{"compound": "freestanding (011)-oriented Hf₀.₅Zr₀.₅O₂ thin film 8 cation layers thick, cut from the ferroelectric orthorhombic Pca2_1 phase", "system": "polarization along the c axis, alternating Hf/Zr layers, per 37 Å² surface cell: 4 adsorbed H₂O per side, 1 H⁺ moved from the positive to the negative side", "method": "r²SCAN+rVV10", "remark": "not checked against measurements", "change from the bulk in the spacing between cation layers 1 and 2 (counted from the polarization's positive face) [%]": 0.7, "change from the bulk in the spacing between cation layers 2 and 3 (counted from the polarization's positive face) [%]": -1.3, "change from the bulk in the spacing between cation layers 3 and 4 (counted from the polarization's positive face) [%]": 0.0, "change from the bulk in the spacing between cation layers 4 and 5 (counted from the polarization's positive face) [%]": -0.3, "change from the bulk in the spacing between cation layers 5 and 6 (counted from the polarization's positive face) [%]": -0.2, "change from the bulk in the spacing between cation layers 6 and 7 (counted from the polarization's positive face) [%]": 0.9}
{"compound": "SiO2 on Si(001) (model 3)", "system": "Si vacancy with added 3 H (charge -1; 3.3 Å into the Si from the interface; nearest its centre are H at 1.1 Å, H at 1.1 Å and H at 1.1 Å) in a stack", "method": "PBEsol on HSE06 geometries", "remark": "atoms' shifts narrowly missed their lab check; one small model of the interface", "initial-state Si 2p binding-energy shift caused by the defect (one atom 2.3 Å from the defect's centre) [eV]": -0.57, "initial-state Si 2p binding-energy shift caused by the defect (one atom 2.5 Å from the defect's centre, the lower in value of 2 sorts there) [eV]": -1.10, "initial-state Si 2p binding-energy shift caused by the defect (one atom 2.5 Å from the defect's centre, the higher in value of 2 sorts there) [eV]": -0.58, "initial-state Si 2p binding-energy shift caused by the defect (one atom 2.6 Å from the defect's centre) [eV]": -0.60, "initial-state Si 2p binding-energy shift caused by the defect (one atom 3.4 Å from the defect's centre) [eV]": -0.23, "initial-state Si 2p binding-energy shift caused by the defect (one atom 3.8 Å from the defect's centre) [eV]": -0.28}
{"compound": "diffusion of the substitutional Ge–Al-vacancy pair along the Σ3 (112)[11̄0] STGB of CsCl-type IrAl", "method": "r2SCAN meta-GGA", "remark": "not checked against measurements", "segregation energy from the same defect in bulk IrAl (negative if bound) [eV]": -0.33}
{"compound": "non-crystalline In-Ga oxide of metal composition In:Ga = 1:1", "system": "O atom (bonded to 2 In and 1 Ga; to 3 In and 1 Ga without the defect; 3.72 Å from the defect) at interstitial H (charge +1; as a hydroxyl; nearest metals In at 2.5 Å, In at 2.6 Å, In at 2.7 Å, Ga at 2.8 Å and Ga at 2.8 Å)", "method": "HSE06 on r²SCAN geometries", "remark": "such values missed their lab check; a learned potential made the glass; includes a lasting rearrangement of the glass", "quadrupole coupling C_Q of ¹⁷O [MHz]": 3.06}
{"compound": "N2O adsorbed on bare TiN(111), ending in Ti", "system": "coverage 1.08 per nm², intact", "method": "r²SCAN+rVV10", "remark": "this method missed its lab check; the slab's magnetism is unchecked; the slab's magnetism is probably much exaggerated; at best metastable, as a reacted form is lower in r2SCAN+rVV10", "adsorption energy (negative if bound) [eV]": -4.07}
{"compound": "Si dangling bond (backed by two O and one Si) with Sb in place of the Si near the interface of SiO2 on Si0.75Ge0.25(110) strained to Si", "system": "within non-crystalline SiO₂, 1.4 Å from interface no. 1", "method": "HISS", "remark": "one site in one model; shallow levels aren't counted", "stable charge across the gap of Si0.75Ge0.25 [e]": 0.00}
{"compound": "reaction Ir(CH2CHCH2)(CO)3(g) + 1/2 O3(g) → Ir(s) + CH2CCH2(g) + 3 CO(g) + 1/2 O2(g) + 1/2 H2O(g)", "method": "RPBE//rev-vdW-DF2", "remark": "this method missed its lab check, putting depositions too far uphill", "electronic reaction energy [eV]": 1.15, "reaction free energy with each gas at 1 bar (200 °C) [eV]": -1.50, "reaction free energy with each gas at 1 bar (300 °C) [eV]": -2.01, "reaction free energy with each gas at 1 bar (400 °C) [eV]": -2.50}
{"compound": "gaseous SiF3(dmae)", "system": "name: (2-dimethylaminoethoxy)trifluorosilane", "method": "G0W0@ωB97X-D3(BJ)//ωB97X-D3(BJ)", "remark": "not checked against measurements", "binding energy of occupied level 26 (counted from the highest, with levels of like energy grouped) [eV]": 35.9, "binding energy of occupied level 27 (counted from the highest, with levels of like energy grouped) [eV]": 36.9}
{"compound": "wurtzite AlN", "space_group": "P6₃mc", "system": "Y(Al)–Ti(Al) complex, charge 0, spin 1/2, about Cs symmetry, nucleus: Y with 5 N at 2.16 to 2.90 Å, part of the defect, 3.14 Å from the atom with the most spin", "method": "PBEsol on HSE06 geometries", "net spin on the atom (in its Voronoi cell) [electrons]": 0.052}
{"compound": "CH₂CC* dissociating to CHCC* + H* on Al/Cu-terminated η2-CuAl(001) (b < c < a)", "method": "harmonic transition-state theory on RPBE//rev-vdW-DF2", "log10 of the forward rate constant in s⁻¹ (200 °C)": 2.5, "log10 of the forward rate constant in s⁻¹ (300 °C)": 4.4, "log10 of the forward rate constant in s⁻¹ (400 °C)": 5.8, "log10 of the backward rate constant in s⁻¹ (300 °C, per site at unit coverages)": 7.5}
{"compound": "Si(100)-(2×1) with the dangling bond of each dimer atom saturated by H", "system": "band of the C-C stretch of CH bonded to two C (mixed with the bend of CH bonded to two C; the highest in wavenumber of 4 such; 2 modes per cell) at the reacting site after the step Si-H* + SiPh(OMe)3 → Si-SiPh(OMe)2* + MeOH, 1.2 nm² supercell", "method": "rev-vdW-DF2", "remark": "the product may have lower forms", "mean length of the stretching bonds [Å]": 1.399}
{"compound": "hafnon (HfSiO₄)", "system": "V(Hf)–F(O) complex, charge 0, spin 1/2, about C1 symmetry, nucleus: Si with 4 O at 1.60 to 1.69 Å, 1.69 Å from the atom with the most spin", "method": "PBEsol on HSE06 geometries", "remark": "this charge is never the stable one", "net spin on the atom (in its Voronoi cell) [electrons]": -0.006}
{"compound": "wurtzite Al0.67Sc0.33N with Zn on 8.33% of the cation sites and Si on 8.33% of the cation sites", "system": "stress-free, one quasi-random Al24Sc16Si4Zn4N48 cell, uniform polarization reversal through the layered hexagonal structure", "method": "HSE06 on r²SCAN+rVV10 geometries", "calculated band gap (at the transition state) [eV]": 2.69}
{"compound": "perovskite-phase SrTiO₃ with Nd occupying 6 of the Sr sites and Al occupying 6 of the Ti sites in 8 formula units", "system": "one quasi-random cell, stress-free, space group Amm2, pseudocubic axes a ≤ b ≤ c, single domain at 0 K and fixed strain", "method": "DFT (PBEsol)", "remark": "the same calculation in r2SCAN+rVV10 missed its lab check; omits the quantum motion that keeps real SrTiO3 non-polar", "mean static permittivity": 31.8, "static permittivity along a": 33.1, "static permittivity along b": 31.2, "static permittivity along c": 31.2}
{"compound": "ScAl", "space_group": "Pm-3m", "system": "Y on Al's site", "method": "PBEsol on r²SCAN geometries", "remark": "not checked against measurements", "solution energy (against bulk Y and bulk Al) [eV]": 1.73}
{"compound": "ordered AlSb₀.₇₅As₀.₂₅", "space_group": "P4̄3m", "system": "C(Sb), ordered alloy", "method": "DD-RSH-CAM + a hydrogenic model with r²SCAN's band mass", "remark": "spin-orbit coupling matters here, and is left out; this method missed its lab check", "transition level above valence band (0/-1) [eV]": 0.06, "transition level below conduction band (0/-1) [eV]": 1.41}
{"compound": "non-crystalline In-Ga oxide of metal composition In:Ga = 1:5", "system": "Ga atom (bonded to 4 O; 3.79 Å from the defect) at an O vacancy holding one H (charge -1; as H on metal; the missing O was bonded to 1 In and 2 Ga; nearest metals Ga at 1.6 Å, In at 1.7 Å, Ga at 2.2 Å, Ga at 3.3 Å and In at 3.4 Å)", "method": "LAK on r²SCAN geometries", "remark": "such values missed their lab check; a learned potential made the glass; metals trap two of the electrons, and in HSE06 such forms are almost never as stable as charge +1; includes a lasting rearrangement of the glass", "quadrupole coupling C_Q of ⁷¹Ga [MHz]": -14.9}
{"compound": "hydroxylated monoclinic HfO2(-111), with 2.3 terminal OH and 2.3 bridging OH per nm²", "system": "N atom (in C16H41HfN4; bonded to 2 C and Hf; one of 3 alike) of reacted Hf(NEt2)4 (turned into C16H41HfN4 (with H from the slab, on O)), coverage 0.57 per nm²", "method": "r²SCAN ΔSCF on r²SCAN+rVV10 geometries", "remark": "its lab check passed, but had no case like this; other products may be lower", "core-level N 1s binding energy (from the vacuum level of the adsorbate-free surface, calibrated to one measured line) [eV]": 401.98}
{"compound": "α-cristobalite SiO₂(101) at a hydroxyl coverage of 4.9 nm⁻² (one OH per silanol Si)", "system": "reaction O-SiH2(OH)* + H2O → O-SiH(OH)2* + H2 (co-reactant's ligand exchange; following O-H* + SiH2(NEt2)2 → O-SiH2(NEt2)* + HNEt2 and then O-SiH2(NEt2)* + H2O → O-SiH2(OH)* + HNEt2; the grafted Si is bonded to one O of the surface), 1.63 nm² surface cell", "method": "r²SCAN+rVV10", "Si-O distance at the transition state (a bond that the reaction forms) [Å]": 1.75, "H-O distance at the transition state (a bond that the reaction forms) [Å]": 1.42, "H-H distance at the transition state (a bond that the reaction forms) [Å]": 1.02, "O-H distance at the transition state (a bond that the reaction breaks, shorter of two) [Å]": 1.07, "O-H distance at the transition state (a bond that the reaction breaks, longer of two) [Å]": 1.20, "Si-H distance at the transition state (a bond that the reaction breaks) [Å]": 1.79}
{"compound": "SiGe (F-43m) with V on 1.56% of the Ge sites (3.7×10²⁰ cm⁻³)", "system": "ordered alloy, periodic array of neutral dopants, at the undoped r2SCAN lattice, no spin-orbit coupling", "method": "TASK on r²SCAN geometries", "remark": "not checked against measurements", "number of free holes per dopant": 1}
{"compound": "intermediate complex in the ligand exchange Sn(C₂H₅)Cl + Zn(C₂H₅)₂ → Sn(C₂H₅)₂ + Zn(C₂H₅)Cl in the gas phase", "system": "singlet, containing both reactant and product bonds, off the reaction pathway", "method": "ωB97M-V//ωB97X-D3(BJ)", "remark": "not checked against measurements", "enthalpy at 298 K relative to the separated reactants [kJ/mol]": -61.7}
{"compound": "(Mg, Hf) co-doped layered hexagonal AlN with 16.7% Mg and 16.7% Hf on the cation sites, layers held flat", "system": "lattice-matched in plane to wurtzite (0001), biaxially strained by -2%, one SQS supercell (Al₃₂Mg₈Hf₈N₄₈)", "method": "r2SCAN meta-GGA", "remark": "not checked against measurements", "energy relative to the wurtzite film [meV per formula unit]": 406.8}
{"compound": "non-crystalline In-Zn oxide of metal composition In:Zn = 1:5", "system": "O atom (bonded to 3 Zn; to 4 Zn without the defect; 3.85 Å from the defect) at an O vacancy with one H 3.5 Å away (charge -1; as H on metal; the missing O was bonded to 1 In and 3 Zn; the metals nearest to the vacant site are In at 1.6 Å, Zn at 1.9 Å, Zn at 2.6 Å, Zn at 2.6 Å and Zn at 3.0 Å)", "method": "r2SCAN meta-GGA", "remark": "such values missed their lab check; a learned potential made the glass; metals trap two of the electrons, and in HSE06 such forms are almost never as stable as charge +1; includes a lasting rearrangement of the glass", "quadrupole coupling C_Q of ¹⁷O [MHz]": 3.57, "field-gradient asymmetry η": 0.40}
{"compound": "aluminum silicate model compound SiF₃-OAl(OH)₂(H₂O) undergoing Si–O cleavage by H₃PO₄ in aqueous medium", "system": "1 M etchant, 3 more waters treated explicitly, associative channel", "method": "r²SCAN-D4/SMD//B3LYP-D4", "remark": "this method missed its lab check; the change with temperature is unreliable; the metal has fewer neighbors than in many solids, so may react far more easily than its film; the metal may hold too few waters; forms with a further bridge, which can be much lower, were left out", "log10 of the Eyring rate per bond in s⁻¹ (80 °C, 1 mol/L of etchant)": 6.7, "log10 of the Eyring rate per bond in s⁻¹ (160 °C, 1 mol/L of etchant)": 7.9}
{"compound": "Hf_In point defect close to the interface of amorphous HfO₂ on amorphous In₂O₃", "system": "6.6 Å into the amorphous In2O3 from interface 1, at a site bonded to 6 O, Fermi level at the VBM of amorphous In2O3, against hcp Hf and tetragonal In", "method": "HISS", "remark": "one site in one model; a hybrid's energy for a metal is a doubtful reference; not checked against measurements", "formation energy (charge +1) [eV]": -8.77}
{"compound": "C-doped antipolar Pbca HfO₂ (3.12% of anion sites) with charge-compensating vacancies on 3.12% of the O sites", "system": "Hf₃₂C₂O₆₀ supercell, cell shape and volume relaxed to zero stress", "method": "DFT (PBEsol)", "remark": "not checked against measurements", "shortest edge of the pseudocubic cell [Å]": 5.020, "middle edge of the pseudocubic cell [Å]": 5.069, "longest edge of the pseudocubic cell [Å]": 5.196}
{"compound": "substitutional Cl on a Sc site at the metastable Al₃Sc(111)/N-terminated wurtzite AlN(0001̄) coincidence interface", "system": "areal solute density 1/1.16 nm⁻², commensurate 4:13 surface cells, θ = 13.9°, ε(AlN) = 3.2%, 3.2%", "method": "r2SCAN meta-GGA", "remark": "not checked against measurements; an idealized interface, with no sites tried inside the AlN; the clean interface may be only metastable; the conductor would break within itself first; the fracture surfaces are metastable", "free-surface segregation energy from a substitutional site in bulk Al3Sc (negative if bound) (solute on the Al3Sc fracture surface) [eV]": -5.46}
{"compound": "gaseous BMe2(acac)", "system": "name: (acetylacetonato)dimethylborane", "method": "binary-encounter-Bethe (BEB) theory on G0W0 levels//ωB97X-D3(BJ)", "remark": "not checked against measurements", "electron energy at the peak of the ionization cross section [eV]": 76}
{"compound": "the aqueous cleavage of the Si-C bond of Si(OH)F2-CH3 (a cluster model of a low-k organosilicate) by OH⁻ with N(CH3)4⁺", "system": "3 further explicit waters, etchant at 1 mol/L, its parts already together, associative path", "method": "LC-ωPBE-D3(BJ)/SMD//B3LYP-D4", "remark": "this method missed its lab check", "Gibbs energy barrier at 25 °C (largest rise from the reactants or any minimum reached first) [kJ/mol]": 144.9, "log10 of the Eyring rate per bond in s⁻¹ (25 °C, 1 mol/L of preassociated etchant)": -12.6}
{"compound": "beta-Si3N4", "space_group": "P63/m", "system": "Tc on Si's site, charge +1, spin 1, about Cs symmetry, nucleus: N with 2 Si at 1.73 to 1.75 Å and 1 Tc at 1.88 Å, 1.88 Å from the atom with the most spin, mean of 2 alike", "method": "r²SCAN on HSE06 geometries", "remark": "in a test radical the isotropic part was over 25% off the all-electron value", "isotropic ¹⁴N hyperfine coupling a [MHz]": 2.18, "axial ¹⁴N hyperfine coupling b (A∥ = a + 2b) [MHz]": 3.07}
{"compound": "As dangling bond (backed by one Al, one Ga and one In) with added S near the interface of Al₂O₃ on As-terminated In₀.₅Ga₀.₅As(001)", "system": "within In₀.₅Ga₀.₅As at 0.8 Å from interface 2, formed by Al₂O₃ and the lower In₀.₅Ga₀.₅As(001) surface terminated by arsenic", "method": "HSE06 hybrid DFT", "remark": "one site in one model; the passivant also bonds to other atoms", "net spin moment (charge state 0) [μB]": 1, "length of the S atom's shortest bond, to Al (charge state 0) [Å]": 2.255, "intrinsic atomic orbital (IAO) charge of the S atom (charge state 0) [e]": -0.38, "largest Hirshfeld spin of one atom, on As (charge state 0) [μB]": 0.69}
{"compound": "Si-O cleavage by H₂F₃⁻(aq) in a borosilicate glass model (cluster: Si(OH)₃-OB(OH)₃⁻)", "system": "1 M etchant, 3 more waters treated explicitly, associative channel", "method": "LC-ωPBE-D3(BJ)/SMD//B3LYP-D4", "remark": "this method missed its lab check; continuum solvation is poor at so high a charge", "Gibbs energy barrier at 25 °C (largest rise from the reactants or any minimum reached first) [kJ/mol]": 51.4, "log10 of the Eyring rate per bond in s⁻¹ (25 °C, 1 mol/L of etchant)": 3.8}